First-principles data

formula & space group & case & method & remark & result \\
\hline
cubic NbC & Fm-3m, cubic & N trapped at a vacancy of Nb, N coordination: 5 Nb, host C off-site & r2SCAN meta-GGA & - & vibrational energy ħω of N in the fixed host (lowest of three modes) 52 meV; vibrational energy ħω of N in the fixed host (middle of three modes) 54 meV; vibrational energy ħω of N in the fixed host (highest of three modes) 55 meV \\
amorphous In-Zn-O with In:Zn = 5:1 & - & O atom (bonded to 3 In; 2.98 Å from the defect) at an O vacancy holding two H (charge 0; as two H on metals; the missing O was bonded to 3 In; nearest metals In at 2.0 Å, In at 2.3 Å, In at 2.5 Å, Zn at 2.9 Å and In at 3.4 Å) & r2SCAN meta-GGA & not checked against measurements; a learned potential made the glass; with the core hole its sign may differ & initial-state O 1s binding-energy shift (relative to its element's mean in the defect-free film) -0.27 eV; initial-state O 1s binding-energy shift (relative to the same atom without the defect) -0.17 eV \\
amorphous InGaZnO_x (In/Ga/Zn molar ratio 1/1/2) & - & Zn atom (bonded to 4 O; 2.88 Å from the defect) at interstitial H (charge +1; as a hydroxyl; nearest metals In at 2.7 Å, In at 2.8 Å, Zn at 2.9 Å, Zn at 2.9 Å and Ga at 3.1 Å) & LAK on r2SCAN geometries & such values missed their lab check; a learned potential made the glass & quadrupole coupling C_Q of ⁶⁷Zn 30.1 MHz \\
the gas-phase dissociative ionization e⁻ + AsH(OiPr)2 → AsH(OiPr) + OiPr⁺ (rearranged) + 2 e⁻ & - & - & CCSD(T)//ωB97X-D3(BJ) & not checked against measurements & thermochemical threshold energy at 0 K 8.94 eV \\